Simulation summary

When Mo1 O5 Y2 (P2/m) is calculated with r2SCAN, the formation energy is -3.23 eV per atom.

We ran HSE06, with r2SCAN's spin-orbit correction on Al2 Te5 (C2/m) and found that its calculated band gap in the cell is 1.40 eV.

When Co3 Te4 (Fd-3m) is calculated with r2SCAN, the shear modulus is 38 GPa and the Young's modulus is 95 GPa.

We ran G0W0 from HSE06 with spin-orbit coupling on AgPb3Se3Br (Pm-3m) (start: HSE06) and found that its margin of the class by G0W0 is 0.11 eV, its inversion energy by G0W0 (negative if inverted) is -0.68 eV and its lasting inversion energy by G0W0 is 0.00 eV.

When ScRuN (Pmma) is calculated with r2SCAN, the density is 7.30 g/cm³, the energy above competing phases is 63 meV/atom, the cohesive energy is 6.43 eV/atom and the states at Fermi level is 0.33 per eV per atom.

We ran r2SCAN on As1 Cd1 K1 (Pnma) and found that its formation energy is -0.54 eV per atom.

We ran r2SCAN+U on O6 Sc1 Ti3 (C2/m) and found that its formation energy is -3.32 eV per atom.

We ran r2SCAN+rVV10 on Co2 Se3 Zr1 (P2$_{1}$/m) and found that its formation energy is -0.69 eV per atom.